## CoSi [Pm-3m], on the lattice of RuSi
DFT (LDA) results
DOS within ~0.2 eV of E_F: 0.949 states/eV per atom
Fermi velocity averaged over the Fermi surface: 2.533 10⁵ m/s
spin polarization near E_F: -50.04 %
largest atomic spin magnetic moment: 0.575 μB

## Nb4Te3 [#166], on the lattice of Bi4Te3
DFT-r2SCAN results
remark: doubtful
DOS within ~0.2 eV of E_F: 0.617 states/eV per atom

## Al2NbRu4Ti [#166], -1% biaxial strain in the (0001) plane
r2SCAN+rVV10 results
DOS within ~0.2 eV of E_F: 0.532 states/eV per atom

## Ag5AuSn2 [#25], on the lattice of Ag5CuSn2
DFT-PBE results
DOS within ~0.2 eV of E_F: 0.288 states/eV per atom

## MoP [P-6m2]
DFT-PBE results
DOS within ~0.2 eV of E_F: 0.415 states/eV per atom
Fermi velocity averaged over the Fermi surface: 5.892 10⁵ m/s

## CoFeNiPt [#25]
DFT-PBE results
DOS within ~0.2 eV of E_F: 0.992 states/eV per atom
Fermi velocity averaged over the Fermi surface: 2.835 10⁵ m/s
spin polarization near E_F: -60.86 %
largest atomic spin magnetic moment: 2.754 μB

## FeTe, sheet
DFT-PBEsol results
remark: doubtful
DOS within ~0.2 eV of E_F: 0.586 states/eV per atom
spin polarization near E_F: 51.62 %

## B1 NZr
DFT-PBEsol results
DOS within ~0.2 eV of E_F: 0.327 states/eV per atom
Fermi velocity averaged over the Fermi surface: 10.32 10⁵ m/s
Hill-averaged shear modulus G_H: 163.5 GPa
Young's modulus (Voigt–Reuss–Hill average): 408.6 GPa
stiffness matrix element C11: 596.9 GPa
stiffness matrix element C12: 109.1 GPa
experimental value: shear modulus 159 GPa (NaCl type), Young's modulus 510 GPa (fcc), C11 471 GPa (rock salt), C12 88 GPa (rock salt)

## B4Co2FeNi [#6], +2% biaxial strain in the (010) plane
DFT (LDA) results
DOS within ~0.2 eV of E_F: 0.332 states/eV per atom
energy difference ΔE with respect to the unstrained lattice: 8.784 meV/atom
average of the two in-plane principal stresses (tension taken as positive): 8.937 GPa

## CdZrO3 [Pm-3m], on the lattice of CaZrO3
LAK results
DOS within ~0.2 eV of E_F: 0.195 states/eV per atom

## AlInNSb [#8]
DFT-r2SCAN results
remark: doubtful
DOS within ~0.2 eV of E_F: 0.208 states/eV per atom

## NbO6Sr2Ti [#123], +2.4% uniaxial strain along [110]
LAK results
DOS within ~0.2 eV of E_F: 0.209 states/eV per atom

## Si4VW [#12], +1% biaxial strain in the (001) plane
DFT-PBE results
DOS within ~0.2 eV of E_F: 0.338 states/eV per atom
energy difference ΔE with respect to the unstrained lattice: 3.342 meV/atom
average of the two in-plane principal stresses (tension taken as positive): 4.079 GPa

## FeB-type SiTi, +1.2% biaxial strain in the (001) plane
DFT-PBEsol results
remark: doubtful
DOS within ~0.2 eV of E_F: 0.296 states/eV per atom

## CNNb2 [#129], -0.8% uniaxial strain along [001]
DFT-PBE results
DOS within ~0.2 eV of E_F: 0.420 states/eV per atom
energy difference ΔE with respect to the unstrained lattice: 1.477 meV/atom
uniaxial stress (tension positive): -5.050 GPa

## CCrHfN [#123]
DFT-PBEsol results
DOS within ~0.2 eV of E_F: 0.490 states/eV per atom
Fermi velocity averaged over the Fermi surface: 3.772 10⁵ m/s
spin polarization near E_F: 46.43 %
Hill-averaged shear modulus G_H: 167.9 GPa
Young's modulus (Voigt–Reuss–Hill average): 412.2 GPa
stiffness matrix element C11: 510.5 GPa

## RuPtS4 [Cmmm], at 6 GPa
DFT-PBEsol results
DOS within ~0.2 eV of E_F: 0.844 states/eV per atom

## Al4Sr [#139]
AM05 results
DOS within ~0.2 eV of E_F: 0.258 states/eV per atom

## Ge2Ni3PtSi2 [#6], +1% uniaxial strain along [001]
DFT-r2SCAN results
DOS within ~0.2 eV of E_F: 0.288 states/eV per atom

## Mn2P [#189], spins ferromagnetic
LAK results
DOS within ~0.2 eV of E_F: 0.674 states/eV per atom
spin polarization near E_F: -71.21 %
largest atomic spin magnetic moment: 3.163 μB
experimental value: Mn2P (hexagonal, P-62m): ordered moment 1.68 μB (for Mn, 4.2 K, Mn II site)

## BaPtSi3 [#107], -1% uniaxial strain along [001]
PW91 results
DOS within ~0.2 eV of E_F: 0.343 states/eV per atom

## Mo2NbP4Ta [#38], +3% biaxial strain in the (001) plane
DFT-r2SCAN results
DOS within ~0.2 eV of E_F: 0.495 states/eV per atom
energy difference ΔE with respect to the unstrained lattice: 35.11 meV/atom
average of the two in-plane principal stresses (tension taken as positive): 11.91 GPa

## Ba2FeMoSe6 [#87], at 6 GPa
r2SCAN+rVV10 results
DOS within ~0.2 eV of E_F: 0.785 states/eV per atom
spin polarization near E_F: 5.99 %
largest atomic spin magnetic moment: 2.834 μB

## MoN2V [#187], +2% biaxial strain in the (0001) plane, other dimensions held
DFT-r2SCAN results
DOS within ~0.2 eV of E_F: 0.583 states/eV per atom
energy difference ΔE with respect to the unstrained lattice: 17.38 meV/atom
average of the two in-plane principal stresses (tension taken as positive): 14.36 GPa

## SeTi [#194], on the lattice of TiS
DFT-PBEsol results
DOS within ~0.2 eV of E_F: 0.470 states/eV per atom

## PdPtSi [#189], -1.5% biaxial strain in the (0001) plane, other dimensions held
r2SCAN+SOC results
DOS within ~0.2 eV of E_F: 0.170 states/eV per atom
energy difference ΔE with respect to the unstrained lattice: 10.62 meV/atom
average of the two in-plane principal stresses (tension taken as positive): -8.232 GPa

## AsN4Sc2Ta [#187], on the lattice of Sc2TaSbN4
PW91 results
remark: doubtful
DOS within ~0.2 eV of E_F: 0.111 states/eV per atom

## HfTi3Si2Ge2 [Pm], +1% uniaxial strain along [100]
DFT-PBEsol results
DOS within ~0.2 eV of E_F: 0.288 states/eV per atom
energy difference ΔE with respect to the unstrained lattice: 1.021 meV/atom
uniaxial stress (tension positive): 2.450 GPa

## B2 RuSc
DFT-r2SCAN results
DOS within ~0.2 eV of E_F: 0.791 states/eV per atom
Fermi velocity averaged over the Fermi surface: 5.914 10⁵ m/s

## AgZr2 [#139], at 1.5 GPa
SCAN results
DOS within ~0.2 eV of E_F: 0.534 states/eV per atom
Fermi velocity averaged over the Fermi surface: 4.679 10⁵ m/s

## BMgZn3 [#191], at 6 GPa
DFT-PBE results
DOS within ~0.2 eV of E_F: 0.310 states/eV per atom

## Pb4Pt [#125]
SCAN results
DOS within ~0.2 eV of E_F: 0.454 states/eV per atom